La2Fe2Ge2N in C2/m, point defect Vac_{N}^{0}
functional: r2SCAN meta-GGA
change of the net moment by a vacancy: 0.00 μB

Sc6Ir7Ga16 in Fm-3m, neutral Ga vacancy
functional: r2SCAN meta-GGA
change of the net moment by a vacancy: 0.00 μB

ZrTi2N4 in Cmcm, neutral Zr vacancy
functional: r2SCAN meta-GGA
change of the net moment by a vacancy: 0.00 μB

2H-MoSe2, point defect Vac_{Mo}^{0}
functional: r2SCAN+rVV10
change of the net moment by a vacancy: 4 μB

zinc-blende YN, point defect Vac_{N}^{0}
functional: r2SCAN meta-GGA
change of the net moment by a vacancy: 0.99 μB

Cs2Cd2O3 in P2_1/c, point defect Vac_{Cd}^{0}
functional: r2SCAN meta-GGA
change of the net moment by a vacancy: 0.00 μB

Cu2MgSiS4 in I-42m, point defect Vac_{Cu}^{0}
functional: r2SCAN meta-GGA
change of the net moment by a vacancy: 0.00 μB

SrZnO2 in Pnma, neutral Zn vacancy
functional: r2SCAN+rVV10
change of the net moment by a vacancy: 1.77 μB

Fe3Co in P4/mmm, point defect Vac_{Co}^{0}
functional: r2SCAN meta-GGA
change of the net moment by a vacancy: -1.64 μB

GaZr4Se8 in R-3m, point defect Vac_{Ga}^{0}
functional: r2SCAN+rVV10
change of the net moment by a vacancy: 0.00 μB

HgCd2S3 in Cc, point defect Vac_{S}^{0}
functional: HSE06 hybrid DFT
change of the net moment by a vacancy: 0.00 μB

La4Ag3Ga in Amm2, point defect Vac_{La}^{0}
functional: r2SCAN meta-GGA
change of the net moment by a vacancy: 0.46 μB

GaAlN2 in P3m1, point defect Vac_{Al}^{0}
functional: r2SCAN+rVV10
change of the net moment by a vacancy: 3 μB

Rh4ZnAl3 in Pmmm, point defect Vac_{Zn}^{0}
functional: r2SCAN meta-GGA
change of the net moment by a vacancy: 0.00 μB

Cd2Zn2Te3Se in C2, point defect Vac_{Cd}^{0}
functional: r2SCAN+rVV10
change of the net moment by a vacancy: 0.00 μB

AgBi5Nb4O18 in Cm, point defect Vac_{O}^{0}
functional: r2SCAN meta-GGA
change of the net moment by a vacancy: 0.00 μB

Mn3WO6 in R3, point defect Vac_{O}^{0}
functional: r2SCAN+U
change of the net moment by a vacancy: 0.00 μB

MgGa2GeN4 in Pmn2_1, point defect Vac_{Ga}^{0}
functional: r2SCAN meta-GGA
change of the net moment by a vacancy: 3 μB

KHC5O4S2 in P2_1/c, point defect Vac_{K}^{0}
functional: r2SCAN meta-GGA
change of the net moment by a vacancy: 0.94 μB

Rh2ZnB in Cmcm, point defect Vac_{Zn}^{0}
functional: r2SCAN meta-GGA
change of the net moment by a vacancy: 0.00 μB

PtSnTe in Pca2_1, point defect Vac_{Pt}^{0}
functional: r2SCAN meta-GGA
change of the net moment by a vacancy: 0.00 μB

NaHf3N4 in C2/m, point defect Vac_{N}^{0}
functional: r2SCAN meta-GGA
change of the net moment by a vacancy: 0.00 μB

Li2CdGeS4 in Pmn2_1, point defect Vac_{S}^{0}
functional: HSE06 hybrid DFT
change of the net moment by a vacancy: 0.00 μB

chalcostibite CuSbS2 in Pnma, point defect Vac_{S}^{0}
functional: r2SCAN meta-GGA
change of the net moment by a vacancy: 0.00 μB